Calculated properties

MgAs2 (space group I4122); DFT (r2SCAN); absolute value of eQV_zz/h at the arsenic nucleus: 192 MHz; highest As NQR frequency: 101 MHz
Cu9 La1 Zn2 (space group I4_1/amd); DFT (r2SCAN); absolute value of eQV_zz/h at the zinc nucleus: 7.05 MHz; highest Zn NQR frequency: 2.02 MHz
C10H11ClN2OS (space group P-1); r2SCAN+rVV10; absolute value of eQV_zz/h at the sulfur nucleus: 34.5 MHz; highest S NQR frequency: 18.9 MHz; principal component of the electric field gradient at the chlorine site: 34.8 ×10²¹ V/m²; quadrupole asymmetry parameter for chlorine: 0.02; absolute value of eQV_zz/h at the chlorine nucleus: 68.7 MHz; highest Cl NQR frequency: 34.4 MHz
Cu5 Ga2 Pd1 (space group Pbam); DFT (r2SCAN); absolute value of eQV_zz/h at the gallium nucleus: 8.59 MHz; highest Ga NQR frequency: 4.41 MHz